Calculated properties

1. Cu2 Ge1 Hg1 S1 Te3 (space group #8): r2SCAN+rVV10 unsigned quadrupole coupling constant (QCC) of Hg 80.5 MHz, highest-frequency Hg NQR line 44.6 MHz, ηQ(Ge) 0.19
2. Ge/Si0.71875Ge0.1875Sn0.09375 interface, coherently strained to (001)-oriented Ge: HSE06 + SOC Ec(second layer) - Ec(first layer) -0.361 eV, Ev(first layer) - Ev(second layer) 0.373 eV, computed band gap of the second layer 0.728 eV
3. SrMn2V2O8 (space group I41cd): r²SCAN antiferromagnetic transition temperature 70 K, TMF 268 K, Curie–Weiss temperature -271 K, magnon bandwidth 27 meV, fastest spin-wave speed 8.5 km s⁻¹, lowest magnon velocity 3.8 km s⁻¹
4. Au1 C2 Sb1 Y4 (space group #187): r²SCAN zz component of the Au electric-field-gradient tensor in its principal axis system 30.4 ×10²¹ V/m², ηQ(Au) 0.00, unsigned quadrupole coupling constant (QCC) of Au 402 MHz, highest-frequency Au NQR line 201 MHz
5. GdBrF2 (space group R-3m): r2SCAN + SOC Gd orbital magnetic moment (spin quantization axis along c) 0.016 μB, m_orb(Gd) for M ∥ a 0.015 μB
6. calcium bismuth tantalate (CaBi2Ta2O9) (space group #36), tungsten atom occupying a tantalum lattice site, in the growth that favours it most: r2SCAN with HSE06 band edges defect formation energy E^f for a mid-gap Fermi level -0.28 eV
7. Cd1 F12 K6 (space group #148): HSE computed energy band gap 0.59 eV
8. Cu1 Mo1 O6 Te1 (space group #18): r2SCAN+rVV10 rms vibrational amplitude of Cu in the a direction at 298 K 0.080 Å, root-mean-square displacement of copper atoms along b at 298 K 0.089 Å, r.m.s. amplitude of thermal vibration of Cu along the c-axis at T = 298 K 0.084 Å, rms vibrational amplitude of Mo in the a direction at 298 K 0.074 Å, root-mean-square displacement of molybdenum atoms along b at 298 K 0.095 Å, r.m.s. amplitude of thermal vibration of Mo along the c-axis at T = 298 K 0.084 Å
9. potassium metaarsenate (KAsO3) (space group #19): r²SCAN rms vibrational amplitude of K in the a direction at 298 K 0.151 Å, root-mean-square displacement of potassium atoms along b at 298 K 0.154 Å, r.m.s. amplitude of thermal vibration of K along the c-axis at T = 298 K 0.169 Å, rms vibrational amplitude of As in the a direction at 298 K 0.101 Å, root-mean-square displacement of arsenic atoms along b at 298 K 0.130 Å, r.m.s. amplitude of thermal vibration of As along the c-axis at T = 298 K 0.121 Å
10. shandite-type Pd3Tl2S2: r²SCAN energy of the lowest-lying plasmon 17.22 eV
11. Cu1 Mg2 Ni2 Sc5 (space group #127): r²SCAN ⟨q_Bader⟩(Mg) 0.62 e
12. Cu1 O6 Rh1 Sr3 (space group #15): r2SCAN shifted to the HSE06 gap optical constant n at 589 nm 1.51
13. Cu2HgO4 (space group I41/a): r²SCAN zz component of the Hg electric-field-gradient tensor in its principal axis system -2.70 ×10²¹ V/m², ηQ(Hg) 0.00
14. Cl9 Cs3 Tl1 V2 (space group #12): r2SCAN+U+rVV10 shifted to the HSE06 gap α_dir(589 nm) 0.88 per μm, ideal solar cell efficiency for a 0.5 μm thick absorber with direct absorption only 4.7 %
15. FeNi3 (space group Imm2): r2SCAN + SOC Fe orbital magnetic moment (spin quantization axis along b) 0.060 μB, m_orb(Fe) for M ∥ a 0.053 μB
16. Ga1 S5 Sr2 Y1 (space group #36): r²SCAN rms vibrational amplitude of Sr in the a direction at 298 K 0.087 Å, root-mean-square displacement of strontium atoms along b at 298 K 0.122 Å, r.m.s. amplitude of thermal vibration of Sr along the c-axis at T = 298 K 0.109 Å, rms vibrational amplitude of Y in the a direction at 298 K 0.078 Å, root-mean-square displacement of yttrium atoms along b at 298 K 0.094 Å, r.m.s. amplitude of thermal vibration of Y along the c-axis at T = 298 K 0.095 Å